First-principles data

PBEsol ΔSCF on r2SCAN+rVV10 geometries gives a Hf atom (in C11H13Hf; bonded to 11 C, and to O of the surface) of the adsorbed product of the step O-H* + HfCp2Me2 → O-Hf(C5H5)2Me* + CH4 on hydroxylated monoclinic HfO2(-111), with 2.3 terminal OH and 2.3 bridging OH per nm² (coverage 0.76 per nm²) (remark: not checked against measurements; the product may have lower forms; less sure for a transition metal in a compound) a core-level Hf 4f7/2 binding-energy shift (relative to Hf bonded to 12 C in gaseous HfCp2Me2) of -0.38 eV.